Simulation summary

formula  symmetry  system  functional  remark  result
alpha-quartz SiO2  P3221  C on Si's site next to interstitial Cu, charge +2, spin 1/2, about C1 symmetry, nucleus: O with 1 Si at 1.61 Å and 1 Cu at 1.80 Å, 1.8 Å from the atom with the most spin  PBEsol on HSE06 geometries  the sign means little, as η is near 1  quadrupole coupling eQVzz/h of ¹⁷O -5.18 MHz
baddeleyite-type hafnium oxide  -  hafnium–oxygen divacancy (VHf–VO), charge -3, spin 1/2, on the O site with 3 Hf at a mean 2.08 Å, about C1 symmetry, nucleus: O with 4 Hf at 2.12 to 2.26 Å, 4.88 Å from the atom with the most spin  HSE06 hybrid DFT  the sign means little, as η is near 1  quadrupole coupling eQVzz/h of ¹⁷O -0.81 MHz; field-gradient asymmetry η 0.94